Simulation summary

bare monoclinic ZrO2(-111), I atom (bonded to Si, and to Zr of the surface) of intact adsorbed SiH2I2, coverage 0.75 per nm² by r²SCAN ΔSCF on r²SCAN+rVV10 geometries (remark: its lab check passed, but had no case like this; partly dissociated, with a bond stretched by over 18%; at best metastable, as a reacted form is lower) → E$_B$(I 3d5/2) (adsorbate-free surface E$_{vac}$ = 0, calibrated to one experimental line) 625.04 eV